DFT results

formula; symmetry; case; method; remark; result
Ti-substituted Pca2₁ HfO2, 12.5% of cation sites; -; film orientation (111), +2% biaxial strain, single quasi-random Hf28Ti4O64 supercell, lowest unconstrained path located for switching 32 formula units; r2SCAN+rVV10; the saddle is unconfirmed; "volume per cation site (at the transition state) 34.46 Å³; calculated band gap (at the transition state) 3.8 eV"
IrAl; Pm-3m; silver dopant on an iridium site; optB86b-vdW on r2SCAN geometries; not checked against measurements; solution energy (against bulk Ag and bulk Ir) 2.14 eV
RuTi; Pm-3m; Pd dissolved, Δμ_i ≤ 0 and vacancy E_f ≥ 0 as the only bounds on the rich limits, no limits from other compounds; RPBE on r2SCAN geometries; "the same calculation in r2SCAN missed its lab check; this route is in doubt"; "equilibrium activation energy of diffusion by Ru vacancies, from its most stable site (Ru-rich) 6.35 eV; equilibrium activation energy of diffusion by Ru vacancies, from its most stable site (Ti-rich) 4.67 eV"
Co(CH2CHCH2)(CO)3* dissociation to Co(CH2CHCH2)(CO)2* and CO* on the Si-terminated CoSi2(111) surface at a precoverage of 8.1 H nm⁻²; -; surface cell area 1.49 nm²; harmonic transition-state theory on rev-vdW-DF2; "this method missed its lab check on clean surfaces' barriers; the layer has a lower arrangement that the search missed; may be too fast, as any rise to the separated fragments isn't counted"; "log10 of the forward rate constant in s⁻¹ (200 °C) 10.8; log10 of the forward rate constant in s⁻¹ (300 °C) 11.1; log10 of the forward rate constant in s⁻¹ (400 °C) 11.4"